First-principles data

HSE06 run on chalcopyrite CuAlS2 [I-42d], -0.5% biaxial strain in the (001) plane finished: strain normal to the (001) plane = 0.609 %
AM05 run on Mg2CdPbSeTe3 [Pm] finished: calculated band gap = 1.11 eV
r2SCAN run on Ag3PSe4 [Pmn21], +0.8% equibiaxial strain in (100) finished: mean electron effective mass = 0.18 electron masses
PBEsol run on Co2In2Cu [R3m], with the lattice vectors of Co2Ag2Cu finished: calculated band gap = 0.00 eV
PBEsol run on CaTiIrAl [F-43m] finished: formation energy = -0.40 eV per atom
LDA run on Y2Cd3Si2 [C2/m] finished: calculated band gap = 0.00 eV
r2SCAN run on MnSn6 [Cmcm], at 2 GPa finished: net magnetic moment = 0.51 μB per atom
PBEsol run on SnGe3S2TeSe [Cm] (remark: doubtful: the gap is so narrow that the bands may be crossed or inverted) finished: calculated band gap = 0.09 eV
r2SCAN run on Rh3Zn [Imm2], +1.5% equibiaxial strain in (100) finished: volume = 13.9 Å³ per atom
SevenNet-0 (machine-learned potential) run on Nb2Ti4Mo3 [P-3m1] (remark: doubtful: it relaxed to a cell whose proportions differ from the given one's by over 8%) finished: shear modulus (Hill average) = 23.75 GPa, Young's modulus (Hill average) = 68.17 GPa, elastic constant C11 = 203.7 GPa, elastic constant C12 = 157.7 GPa, elastic constant C13 = 159.5 GPa, elastic constant C33 = 215.1 GPa
PBEsol+DMFT run on Ta2MoOs [Fm-3m] finished: largest lasting moment of a d shell in the paramagnet = 0.000 μB, largest instantaneous moment of a d shell = 1.657 μB, mass enhancement of the quasiparticles = 1.027
MACE-MPA-0 (machine-learned potential) run on CdHg3Zn4Se8 [P3m1], -1.6% equibiaxial strain in (10-10) finished: energy relative to the unstrained cell = 3.215 meV/atom, mean in-plane stress, positive in tension = -1.193 GPa
LDA run on InGa2AlAs4 [I-4] finished: hole mass (harmonic mean over directions) = 0.096 m_e
rVV10 run on CuNCO [Cmcm] finished: volume = 13.6 Å³ per atom
PBEsol run on LiCd2ScTe4 [I-42m] finished: calculated band gap = 1.58 eV
LDA run on CrPt2In [P4/mmm], -1.2% biaxial strain in the (001) plane finished: calculated band gap = 0.00 eV
PBEsol run on CaWMnP2 [I-4m2] finished: calculated band gap = 0.00 eV
PBEsol run on Fe3Co3Pt2 [Fmmm], -0.75% equibiaxial strain in (010) finished: net magnetic moment = 1.69 μB per atom
HSE06+D3(BJ) run on InSbSe2Te [P3m1] finished: formation energy = -0.41 eV per atom
SevenNet-0 (machine-learned potential) run on ordered Rb0.8K0.2H [R-3m] finished: elastic constant C44 = 7.39 GPa, Poisson's ratio (Hill average) = 0.299, longitudinal speed of sound in a polycrystal = 3.176 km/s, transverse speed of sound in a polycrystal = 1.701 km/s, elastic Debye temperature = 188.2 K
TASK run on α-B [R-3m], ε = +1.6% along [11-20], all other strain components zero finished: hole mass (harmonic mean over directions) = 0.249 m_e [measured: unstrained B (β-rhombohedral, R-3m): hole mass = 1.8 m_e]
vdW-DF run on stannite Cu2CdSnSe4, ε = -3% along [100], all other strain components zero finished: energy relative to the unstrained cell = 4.424 meV/atom, uniaxial stress, positive in tension = -1.721 GPa
PBEsol run on InCuO [P21/m] finished: volume = 16.7 Å³ per atom
GW (G₀W₀@r2SCAN) run on In3B2As4Sb [Cm] finished: calculated band gap = 0.51 eV